Simulation summary

## trigonal La₂GeI₂ in P3̄m1, #164
r2SCAN+rVV10 results
electron mass (in the ab plane): 0.31 m_e
electron mass (along c): 1.2 m_e

## monoclinic Na₂Ho₂B₂TeO₁₀ in P2₁/c, #14
r²SCAN results
electron density of states mass: 0.69 m_e
effective density of conduction states at 300 K: 1.4e+19 per cm³
distance to the next conduction band: 0.61 eV
hole mass: 15 m_e
hole density of states mass: 18 m_e
effective density of valence states at 300 K: 1.9e+21 per cm³

## tetragonal Hf₃Ni₄Bi₂Sb₂ in I4̄2m, #121
HSE06 results
calculated least direct gap: 1.22 eV
calculated band gap with spin-orbit coupling: 0.72 eV
calculated least direct gap with spin-orbit coupling: 1.10 eV

## orthorhombic Cu₂Ga in Pnma, #62
r²SCAN results
reflectance (450 nm): 60 %
reflectance (550 nm): 69 %
reflectance (633 nm): 73 %
reflectance (650 nm): 73 %

## triclinic C₁₆H₁₆CuN₂O₅ in P1̄, #2
r2SCAN+rVV10 results
shear modulus: 6.2 GPa
Young's modulus: 16.4 GPa
Poisson ratio: 0.32
density: 1.69 g/cm³
hydrostatic bulk modulus: 13.4 GPa
universal anisotropy index: 5.0

## monoclinic Hf₂TiNi₂Pd₂As₄ in Pm, #6
r²SCAN results
elastic constant (C46): 0.1 GPa

## rhombohedral LaNiRh₂Ga₄ in R3̄m, #166
r²SCAN results
electrons per atom (filled shells, La 5d): 2.1
band centre from the Fermi level (filled shells, La 5d): -2.02 eV
electrons per atom (filled shells, La 4f): 0.1
band centre from the Fermi level (filled shells, La 4f): -1.38 eV
electrons per atom (filled shells, Ni 3d): 8.9
band centre from the Fermi level (filled shells, Ni 3d): -2.12 eV

## monoclinic Ba₃Cu₄Si₂ in C2/m, #12
r²SCAN results
interband ε2 (0.5 eV): 46
interband ε2 (0.75 eV): 25
interband ε2 (1 eV): 18
interband ε2 (1.25 eV): 22
interband ε2 (1.5 eV): 18
interband ε2 (2 eV): 13